DFT results

We ran LAK on r²SCAN geometries on an In atom (bonded to 5 O; 2.82 Å from the defect) at interstitial H (charge -1; as a hydroxyl; nearest metals In at 2.4 Å, Ga at 2.5 Å, In at 2.8 Å, In at 2.8 Å and In at 3.2 Å) in amorphous indium gallium zinc oxide with an atomic ratio of In:Ga:Zn = 2:1:1 (remark: such values missed their lab check, which had only other elements; a learned potential made the glass; it may ionize in a larger cell; metals trap two of the electrons, and in HSE06 such forms are almost never as stable as charge +1; includes a lasting rearrangement of the glass) and found that its ¹¹⁵In C_Q is 80 MHz.
When an In atom (bonded to 6 O; 3.49 Å from the defect) at an O vacancy with one H 3.2 Å away (charge -1; as H on metal; the missing O was bonded to 1 In, 1 Ga and 2 Zn; the metals nearest to the vacant site are Ga at 1.5 Å, In at 1.9 Å, Zn at 2.2 Å, In at 3.0 Å and In at 3.6 Å) in amorphous indium gallium zinc oxide with an atomic ratio of In:Ga:Zn = 2:1:2 is calculated with r²SCAN (remark: such values missed their lab check, which had only other elements; a learned potential made the glass; metals trap two of the electrons, and in HSE06 such forms are almost never as stable as charge +1), the ¹¹⁵In C_Q is 244 MHz and the quadrupolar asymmetry is 0.68.
We ran HSE06 on r²SCAN geometries on an In atom (with a share of the trapped electrons; neighbours O at 2.13, 2.14, 2.35, 2.37 and 2.48 Å; nearest metal In at 2.98 Å; 5.54 Å from the defect) at interstitial H (charge -1; as a hydroxyl; nearest metals Ga at 2.5 Å, Ga at 2.6 Å, Ga at 2.6 Å, In at 2.8 Å and In at 2.8 Å) in amorphous indium gallium zinc oxide with an atomic ratio of In:Ga:Zn = 3:2:1 (remark: such values missed their lab check, which had only other elements; a learned potential made the glass; it may ionize in a larger cell; metals trap two of the electrons, and in HSE06 such forms are almost never as stable as charge +1; includes a lasting rearrangement of the glass) and found that its ¹¹⁵In C_Q is 220 MHz and its quadrupolar asymmetry is 0.33.
We ran LAK on r²SCAN geometries on an In atom (with a share of the trapped electrons; neighbours O at 2.14, 2.27, 2.28, 2.37 and 2.38 Å; nearest metal Zn at 2.76 Å; 1.83 Å from the defect) at an O vacancy (charge 0; the missing O was bonded to 2 In and 2 Zn; nearest metals Zn at 1.6 Å, Zn at 1.8 Å, In at 1.8 Å, In at 2.5 Å and Zn at 3.7 Å) in amorphous indium gallium zinc oxide with an atomic ratio of In:Ga:Zn = 3:1:1 (remark: such values missed their lab check, which had only other elements; a learned potential made the glass) and found that its ¹¹⁵In C_Q is 168 MHz and its quadrupolar asymmetry is 0.30.
We ran HSE06 on r²SCAN geometries on an In atom (bonded to 6 O at 2.13 to 2.24 Å) in amorphous indium gallium zinc oxide with an atomic ratio of In:Ga:Zn = 5:1:6 (defect-free, quenched sample 6) (remark: such values missed their lab check, which had only other elements; a learned potential made the glass) and found that its ¹¹⁵In C_Q is 143 MHz.
When an In atom (bonded to 5 O; 3.24 Å from the defect) at interstitial H (charge +1; as a hydroxyl; nearest metals Ga at 2.3 Å, Ga at 2.6 Å, In at 2.7 Å, Zn at 3.2 Å and In at 3.2 Å) in amorphous indium gallium zinc oxide with an atomic ratio of In:Ga:Zn = 4:1:1 is calculated with r²SCAN (remark: such values missed their lab check, which had only other elements; a learned potential made the glass), the ¹¹⁵In C_Q is 114 MHz and the quadrupolar asymmetry is 0.74.
We ran LAK on r²SCAN geometries on an In atom (with a share of the trapped electrons; neighbours O at 2.06, 2.08, 2.29, 2.29 and 2.55 Å; nearest metal In at 2.83 Å; 2.67 Å from the defect) at interstitial H (charge -1; as a hydroxyl; nearest metals Ga at 2.5 Å, In at 2.6 Å, In at 2.7 Å, Ga at 2.8 Å and In at 3.5 Å) in amorphous In-Ga oxide (In:Ga = 2:1) (remark: such values missed their lab check, which had only other elements; a learned potential made the glass; it may ionize in a larger cell; metals trap two of the electrons, and in HSE06 such forms are almost never as stable as charge +1) and found that its ¹¹⁵In C_Q is 353 MHz and its quadrupolar asymmetry is 0.62.
We ran LAK on r²SCAN geometries on an In atom (bonded to 6 O; 3.54 Å from the defect) at interstitial H (charge -1; as a hydroxyl; nearest metals In at 2.6 Å, In at 2.7 Å, In at 2.7 Å, In at 2.9 Å and In at 3.5 Å) in am-In2O3 (remark: such values missed their lab check, which had only other elements; a learned potential made the glass; it may ionize in a larger cell; metals trap two of the electrons, and in HSE06 such forms are almost never as stable as charge +1; includes a lasting rearrangement of the glass) and found that its ¹¹⁵In C_Q is 96 MHz.